Ag2Si2O5 [#7] | DD-r2SCANH with spin-orbit coupling | DD-r2SCANH minimum direct gap minus fundamental gap 0.24 eV
B11 ZrAg [P4/nmm] | PBE | formation energy from the elements -0.14 eV/atom
zinc-doped InAs with a dopant concentration of 10^19.45 cm⁻³, annealed at 450 °C after growth at 900 °C, an anion share of 0.66 and a hydrogen partial pressure of 10^−1 bar | VASP (PBEsol) | log10 of the p-type carrier density in 1/cm³ 19.45 | log10 of the compensating charge concentration in cm⁻³ 16.47 | log10 concentration at the solubility limit (at./cm³) 21.03 | supersaturation in energy terms -0.649 eV
Ba2InO3Cl [P4/nmm] | r2SCAN+rVV10 | magnetic moment 0.00 μ_B/atom
La2CeO4S [#166] | r2SCAN+U | formation energy from the elements -3.59 eV/atom
Y3Zr4Pd8 [I4/mmm] | r2SCAN | volume per atom 19.5 Å3/atom
LaIrP [P213] | r2SCAN | magnetic moment 0.00 μ_B/atom
RaCu2S2 [#12] | r2SCAN | theoretical density 6.51 g/cc | decomposition energy (negative if stable) 39 meV/atom | cohesive energy 4.08 eV/atom